{"compound": "Rb₃K₂AgBi₂", "space_group": "No. 166", "method": "r²SCAN", "electron effective mass [m_e]": 0.14}